We ran r2SCAN on the (010) ZnCuY surface [No. 12] (terminated by ZnCuY over ZnCuY) and found that its outer atoms move out from slab middle (Y) is -0.11 Å, its outer atoms move out from slab middle (Zn) is -0.02 Å and its outer atoms move out from slab middle (Cu) is -0.10 Å. We ran r2SCAN on the (010) marcasite-type RuTe$_{2}$ surface [No. 58] (terminated by Te over Ru, from the bulk band edges) and found that its ionization potential is 4.7 eV. When BaSrZn [P4/nmm] is calculated with r2SCAN+rVV10, the nearest neighbours (Sr–Zn) is 3.35 Å and the nearest neighbours (Ba–Zn) is 3.46 Å. When the (001) surface of FeTiO3 [P1] (ending in Fe over 3 O, from the bulk band edges) is calculated with r2SCAN+U, the electron affinity is 2.9 eV. We ran HSE06 on O on the F site neighboring Na on the Ca site (O$_{\mathrm{F}}$–Na$_{\mathrm{Ca}}$) in fluorite CaF$_{2}$ and found that its transition level above valence band (-1/-2) is 5.25 eV and its transition level below conduction band (-1/-2) is 4.20 eV. We ran r2SCAN with HSE06 band edges on a Zn monovacancy (V$_{\mathrm{Zn}}$) in ordered Mg$_{0.5}$Zn$_{0.5}$S [No. 26] (remark: further charges may be stable) and found that its unpaired electrons (charge +3) is 1, its unpaired electrons (charge +2) is 0.00, its unpaired electrons (charge 0) is 0.00, its unpaired electrons (charge -1) is 1 and its unpaired electrons (charge -2) is 0.00. When CAs$_{2}$O$_{5}$ [No. 1] is calculated with r2SCAN+rVV10, the exfoliation energy is 41.8 meV/Å², the exfoliation energy is 149 meV/atom, the exfoliation energy without relaxing the layer is 57.8 meV/Å² and the layer step in vacuum level is 3.61 eV. We ran HSE06 on a Ga monovacancy (V$_{\mathrm{Ga}}$) in Ga$_{12}$SrO$_{19}$ [No. 194] (site 2a: 0 0 0) (remark: By its imaginary polar vibration the perfect crystal would distort at 0 K, and these numbers are for the undistorted form) and found that its transition level above valence band (-1/-3) is 1.18 eV and its transition level below conduction band (-1/-3) is 2.81 eV.